First-principles data

gas-phase reaction Y(NEtMe)3 + H2O → Y(NEtMe)2(OH) + HNEtMe
functional: PBE0-D3(BJ)//ωB97M-V
remark: not checked against measurements; the saddle lies below the separated products; the reactants first form a complex; the barrier from the reactants' complex may be much higher
enthalpy of activation at 298 K (one step, relative to separated reactants): -90.2 kJ/mol

amorphous GaZnO_x (Ga/Zn = 1/5), Ga atom (bonded to 4 O at 1.81 to 1.86 Å), defect-free, quenched sample 2
functional: r2SCAN with semicore states
remark: such values missed their lab check; a learned potential made the glass
⁷¹Ga quadrupole coupling C_Q (eQV_zz/h): -13.3 MHz

gaseous Al(NEtMe)2, name: bis(ethylmethylamido)aluminium
functional: binary-encounter-Bethe (BEB) theory on Hartree-Fock orbitals with an ωB97M-V threshold
remark: not checked against measurements
Maxwellian-averaged ionization rate coefficient at an electron temperature of 2 eV: 1.1e-15 m³/s
Maxwellian-averaged ionization rate coefficient at an electron temperature of 3 eV: 6.3e-15 m³/s
Maxwellian-averaged ionization rate coefficient at an electron temperature of 5 eV: 3.4e-14 m³/s
Maxwellian-averaged ionization rate coefficient at an electron temperature of 10 eV: 1.7e-13 m³/s

near-interfacial V_O in an amorphous SiO2/InGaZnO4 bilayer, both layers amorphous, 3.1 Å into the amorphous InGaZnO4 from interface 2, at a site bonded to 1 Ga + 1 In + 1 Zn
functional: r2SCAN meta-GGA
remark: one site in one model; a metastable level in HSE06; the glass itself may hold the carrier; the same calculation in HSE06 missed its lab check
(+1/0) charge transition level above the VBM of amorphous InGaZnO4: 1.42 eV

the reaction SiHBr* → SiBr* + H* on Si-terminated C54-TiSi2(111)
functional: rev-vdW-DF2
remark: not checked against measurements
reaction energy with each species adsorbed separately: 0.03 eV

orthorhombic Pd3S (space group Cmcm), r2SCAN structure, axes b < c < a
functional: r2SCAN meta-GGA
(ρ₀λ)_a, constant mean free path: 19.2 ×10⁻¹⁶ Ω m²
resistivity–mean free path product for transport along b, constant-λ approximation: 42.9 ×10⁻¹⁶ Ω m²
ρ₀λ product along c (constant mean free path approximation): 37.4 ×10⁻¹⁶ Ω m²
ρ·λ (constant-MFP model, with ρ taken as 3/Tr σ): 29.4 ×10⁻¹⁶ Ω m²

clean (110) facet of Mo, reaction ZnEt2 → ZnEt* + Et* (ZnEt2 = diethylzinc) at a full inhibitor layer of (dimethylamino)trimethylsilane (bound by SiMe3(NMe2) → SiC5H14N* + ½ H2; 2.0 per nm²), less one molecule per cell,, 1.54 nm² cell, gas at 10 Pa
functional: transition-state theory on rev-vdW-DF2//r2SCAN+rVV10
remark: not checked against measurements; from a constrained structure, not a true saddle; with estimated vibrations
log10 of the net rate per site in s⁻¹ at 150 °C, for this reaction in the absence of competing ones: 4.4
log10 of the net rate per site in s⁻¹ at 250 °C, for this reaction in the absence of competing ones: 4.3
log10 of the net rate per site in s⁻¹ at 350 °C, for this reaction in the absence of competing ones: 4.3

amorphous Ta2O5 with 4.7 OH per 100 Å² of surface, inhibitor layer of butylphosphonic acid (bound by BuPO3H2 + OH* → PC4H10O3* + H2O), 1.27 nm² cell
functional: optB88-vdW//r2SCAN+rVV10
remark: r2SCAN+rVV10 missed its lab check on layers' densities and losses; one patch of a glass that a learned potential made; sensitive to the site; the slab has a lower form
ΔE per molecule added, θ = 0 → 0.8 nm⁻²: -1.64 eV
ΔE per molecule added, θ = 0.8 → 1.6 nm⁻²: -1.41 eV
ΔE per molecule added, θ = 1.6 → 2.4 nm⁻²: -1.32 eV
ΔE per molecule added, θ = 2.4 → 3.1 nm⁻²: -1.03 eV
ΔE per molecule added, θ = 3.1 → 3.9 nm⁻²: -1.54 eV
ΔE per molecule added, θ = 3.9 → 4.7 nm⁻²: -0.84 eV

single F-for-O substitution in a low-density model of amorphous InGaZnO4 at 5.24 g/cm³, at an O site originally bonded to Zn at 2.00 Å, In at 2.04 Å, In at 2.05 Å, Fermi level at the conduction band minimum, against ½F2 and ½O2
functional: DD-PBE0
remark: a learned potential made the glass; not checked against measurements; one site in one model
formation energy at charge +1: -0.57 eV
formation energy at charge -1: -0.51 eV

cubic boron nitride (space group F-43m), H-H pair (H_i–H_i), charge 0, atom: B with 4 N at 1.54 to 1.61 Å, 1.6 Å from the defect
functional: r2SCAN meta-GGA
B Bader charge q (ground state): 2.19 e
change in B Bader charge relative to the perfect crystal: 0.00 e

tetragonal NaAlSi (space group P4/nmm), r2SCAN structure
functional: HSE06 hybrid DFT
(ρ₀λ)_a, constant mean free path: 70.3 ×10⁻¹⁶ Ω m²
ρ₀λ product along c (constant mean free path approximation): 1010 ×10⁻¹⁶ Ω m²
ρ·λ (constant-MFP model, with ρ taken as 3/Tr σ): 102 ×10⁻¹⁶ Ω m²

C_Se in free-standing puckered monolayer GeSe
functional: dielectric-dependent range-separated hybrid r2SCAN
remark: a charge is only barely stable; such values missed their lab check
trap level E_t − E_v (+1/0): 0.09 eV
donor ionization energy (+1/0): 2.57 eV
(+1/0) charge transition level relative to the vacuum level: -5.43 eV

the Σ19 (116)[1-10] symmetric tilt grain boundary in bcc W
functional: r2SCAN + Landauer transport
remark: this method missed its lab check; may not be converged
specific resistance: 1.31 fΩ m²
mean electron reflectance: 53.4 %
Landauer–Büttiker conductance per unit area: 0.4085 ×10¹⁵ S/m²

unpassivated silicon (100) in the p(2×2) tilted-dimer structure, intact adsorbed H2S, coverage 0.85 per nm²
functional: r2SCAN on r2SCAN+rVV10 geometries
remark: at best metastable, as a reacted form is lower
ΔVL on adsorption with respect to the adsorbate-free substrate: -0.47 eV

surface-hydroxylated m-HfO2(001) (7.6 OH_br/nm²), surface Hf atom (bonded to 7 O; 1.5 Å below the surface's top heavy atom; one of 4 alike)
functional: r2SCAN ΔSCF on r2SCAN+rVV10 geometries
remark: its lab check passed, but had no case like this; less sure for a transition metal in a compound
Hf 4f7/2 BE shift from the substrate signal: 0.15 eV
Hf 4f7/2 BE shift from the substrate line (initial-state part only): -0.04 eV
core-hole screening contribution to the Hf 4f7/2 BE shift relative to the substrate signal: 0.19 eV

H-containing amorphous SiOCN (11 at.% H, simulated as Si40O40N18C10H14), reaction Si-N + H2O → Si-OH + H-N of one molecule with one Si-N bond, at one 1.73 Å bond picked as typical, with the attacked Si bonded to 2 O, 1 N and 1 C, and the leaving N to 3 Si at angles of 116° and 118° to the bond
functional: r2SCAN on r2SCAN+rVV10 geometries
remark: barely checked against measurements; the glass is a bond-switching model; probably about 0.2 eV too low, to judge by coupled cluster on molecules; the attacked bond doesn't fully break; a higher saddle may lie on the way
energy of the transition state with respect to the separated reactants (free molecule and glass): 1.73 eV
E_act with respect to the molecule's most favorable state next to the bond: 2.15 eV